DFT (r2SCAN) gives the zirconium titanium cobalt germanide ZrTi₃Co₂Ge₂ (Pm) an average bond length from Zr to its 7 closest atoms of 2.753 angstrom and an average bond length from Ti to its 7 closest atoms of 2.642 angstrom.